PBE0-D3(BJ)//ωB97X-D3(BJ) run on gaseous MoO(Me-amd)2, name: bis(N,N'-dimethylacetamidinato)oxomolybdenum (remark: not checked against measurements; the ion is at best metastable) finished: first VDE of the corresponding monoanion = 0.42 eV
rev-vdW-DF2 with HSE06 band edges run on B4C (Cm), interstitial Ti, with the pure elements as reservoirs (remark: a lower state may be missing; not checked against measurements) finished: defect formation energy at mid-gap = 4.51 eV, most stable charge state with the Fermi level at midgap = 0.00 e
DFT-r2SCAN run on amorphous indium gallium zinc oxide with an atomic ratio of In:Ga:Zn = 1:4:1, Ga atom (neighbours O at 1.84, 1.85, 1.88 and 1.89 Å; nearest metal Ga at 3.14 Å; 4.55 Å from the defect) at an O vacancy (charge +1; the missing O was bonded to 1 In and 1 Ga; nearest metals Ga at 1.9 Å, In at 1.9 Å, Ga at 2.7 Å, Zn at 3.0 Å and Ga at 3.6 Å) (remark: a learned potential made the glass; this form is never the stable one in HSE06) finished: s-projected atomic spin population (PAW sphere) = 0.002 electrons, atomic p spin population (PAW sphere) = 0.002 electrons, d-projected spin population within the atomic PAW sphere = 0.001 electrons
r2SCAN+rVV10 run on hydroxylated (-111) surface of monoclinic HfO2 with 2.3 terminal and 2.3 bridging OH groups per nm², Ti atom (bonded to 4 Cl, and to O of the surface) of intact adsorbed TiCl4, θ = 0.76 nm⁻² (remark: a bond of the surface opens) finished: shortest Ti-Cl bond distance = 2.26 angstrom, max. Ti-Cl bond distance = 2.51 angstrom, adsorbate–substrate bond distance d(Ti–O) = 1.75 angstrom, Δz above the uppermost heavy atom of the adsorbate-free surface = 1.0 angstrom